Calculated properties

formula; symmetry; method; result
RbKHg2As2; P-3m1; r²SCAN+rVV10; "DOS-weighted average phonon frequency ω_av 96 1/cm; Θ_D from the first moment of the phonon DOS 184 K; largest phonon band gap 12 1/cm; zero-point vibrational energy 17.9 meV atom⁻¹; constant-volume specific heat capacity at 298 K 0.217 J g⁻¹ K⁻¹"
barium strontium iridium oxide Ba₃SrIrO₆; R3̄c; DFT-r2SCAN; "DOS-weighted average phonon frequency ω_av 249 1/cm; Θ_D from the first moment of the phonon DOS 478 K; largest phonon band gap 13 1/cm; zero-point vibrational energy 46.4 meV atom⁻¹; constant-volume specific heat capacity at 298 K 0.301 J g⁻¹ K⁻¹"
ordered Mg₀.₅Zn₀.₅Te; Pna2₁; r²SCAN+rVV10; "average phonon frequency of the Mg atoms 230 1/cm; average phonon frequency of the Zn atoms 135 1/cm; average phonon frequency of the Te atoms 104 1/cm"
silver cadmium gallium oxide AgCd₂GaO₄; I4̄2m; DFT-r2SCAN; "DOS-weighted average phonon frequency ω_av 276 1/cm; Θ_D from the first moment of the phonon DOS 530 K; largest phonon band gap 77 1/cm; zero-point vibrational energy 51.4 meV atom⁻¹; constant-volume specific heat capacity at 298 K 0.354 J g⁻¹ K⁻¹"
niobium selenide Nb₂Se₉; P1̄; r²SCAN+rVV10; "average phonon frequency of the Nb atoms 234 1/cm; average phonon frequency of the Se atoms 150 1/cm"
Nd₂TeS₂; P3̄m1; r²SCAN+rVV10; "average phonon frequency of the Nd atoms 105 1/cm; average phonon frequency of the Te atoms 91 1/cm; average phonon frequency of the S atoms 240 1/cm"
Ba(O₂)₂; P2₁/c; DFT-r2SCAN; "average phonon frequency of the Ba atoms 94 1/cm; average phonon frequency of the O atoms 339 1/cm"
Tb3ReO7; Amm2; DFT-r2SCAN; "average phonon frequency of the Tb atoms 136 1/cm; average phonon frequency of the Re atoms 194 1/cm; average phonon frequency of the O atoms 424 1/cm"
Al₅As₂PSe₃; Pmm2; DFT-r2SCAN; "average phonon frequency of the Al atoms 308 1/cm; average phonon frequency of the As atoms 180 1/cm; average phonon frequency of the P atoms 301 1/cm; average phonon frequency of the Se atoms 142 1/cm"
magnesium cobalt niobium oxide Mg₂CoNb₂O₈; C2/c; r²SCAN+U; "average phonon frequency of the Mg atoms 333 1/cm; average phonon frequency of the Co atoms 194 1/cm; average phonon frequency of the Nb atoms 256 1/cm; average phonon frequency of the O atoms 448 1/cm"
potassium magnesium phosphide KMgP; P4/nmm; DFT-r2SCAN; "average phonon frequency of the K atoms 112 1/cm; average phonon frequency of the Mg atoms 247 1/cm; average phonon frequency of the P atoms 223 1/cm"
wurtzite CdS; P63mc; r²SCAN+rVV10; "average phonon frequency of the Cd atoms 100 1/cm; average phonon frequency of the S atoms 251 1/cm"
fluorite-type CoF₂; -; r²SCAN+U; "average phonon frequency of the Co atoms 197 1/cm; average phonon frequency of the F atoms 309 1/cm"
BaGeTeO₆; P312; DFT-r2SCAN; "average phonon frequency of the Ba atoms 96 1/cm; average phonon frequency of the Ge atoms 278 1/cm; average phonon frequency of the Te atoms 259 1/cm; average phonon frequency of the O atoms 473 1/cm"
CoSb₂S₂O₄F₁₂; P1̄; r²SCAN+U+rVV10; "average phonon frequency of the Co atoms 206 1/cm; average phonon frequency of the Sb atoms 243 1/cm; average phonon frequency of the S atoms 408 1/cm; average phonon frequency of the O atoms 439 1/cm; average phonon frequency of the F atoms 317 1/cm"
Sc₆SbO₁₂; R3̄; DFT-r2SCAN; "DOS-weighted average phonon frequency ω_av 352 1/cm; Θ_D from the first moment of the phonon DOS 676 K; largest phonon band gap 34 1/cm; zero-point vibrational energy 65.5 meV atom⁻¹; constant-volume specific heat capacity at 298 K 0.629 J g⁻¹ K⁻¹"
gallium sulfide Ga₂S₃; I4₁md; r²SCAN+rVV10; "average phonon frequency of the Ga atoms 182 1/cm; average phonon frequency of the S atoms 261 1/cm"
platinum phosphide PtP₂; Pnnm; DFT-r2SCAN; "average phonon frequency of the Pt atoms 157 1/cm; average phonon frequency of the P atoms 371 1/cm"
neodymium chromium germanide NdCrGe₃; P6₃/mmc; DFT-r2SCAN; "DOS-weighted average phonon frequency ω_av 155 1/cm; Θ_D from the first moment of the phonon DOS 296 K; largest phonon band gap 8 1/cm; zero-point vibrational energy 28.7 meV atom⁻¹; constant-volume specific heat capacity at 298 K 0.286 J g⁻¹ K⁻¹"
Bi2Fe4O9; Pbam; r²SCAN+U; "average phonon frequency of the Bi atoms 106 1/cm; average phonon frequency of the Fe atoms 263 1/cm; average phonon frequency of the O atoms 412 1/cm"
wurtz-stannite AgCd₂GaSe₄; Pmn2₁; r²SCAN+rVV10; "average phonon frequency of the Ag atoms 73 1/cm; average phonon frequency of the Cd atoms 99 1/cm; average phonon frequency of the Ga atoms 177 1/cm; average phonon frequency of the Se atoms 152 1/cm"
NaEuGeO4; Pnma; DFT-r2SCAN; "average phonon frequency of the Na atoms 200 1/cm; average phonon frequency of the Eu atoms 134 1/cm; average phonon frequency of the Ge atoms 292 1/cm; average phonon frequency of the O atoms 422 1/cm"
Cu6SnWS8; F-43m; DFT-r2SCAN; "average phonon frequency of the Cu atoms 129 1/cm; average phonon frequency of the Sn atoms 143 1/cm; average phonon frequency of the W atoms 165 1/cm; average phonon frequency of the S atoms 276 1/cm"
TlZr₂(PO₄)₃; R3̄c; DFT-r2SCAN; "average phonon frequency of the Tl atoms 38 1/cm; average phonon frequency of the Zr atoms 233 1/cm; average phonon frequency of the P atoms 652 1/cm; average phonon frequency of the O atoms 492 1/cm"